## Hf1 S2 Se4 Zr2 [P3m1, no. 156], at 1.5 gigapascals
HISS results
calculated smallest direct gap: 2.045 eV

## Ba1 Cd1 O1 Po1 [P63mc, no. 186], +2.25% isotropic strain within the (10-10) plane
r²SCAN results
lattice constant c: 13.80 Å
density: 6.473 g/cm³
mean distance to the nearest neighbour: 2.456 Å
shortest distance from Ba to its first shell of neighbours: 2.636 Å
longest distance from Ba to its first shell of neighbours: 2.682 Å
strain normal to the (10-10) plane: -1.867 %